{"formula": "Al substituted for Ti at the (131) twin boundary in TiSi2 (C54 structure)", "case": "1.37 solute atoms per nm², with a the shortest axis and c the longest", "xc": "DFT-r2SCAN", "shortest aluminum-silicon distance [Å]": 2.54, "shortest aluminum-titanium distance [Å]": 2.95, "Bader charge on the aluminum solute [e]": 1.82, "change in grain boundary normal expansion with respect to the clean boundary [Å]": 0.06}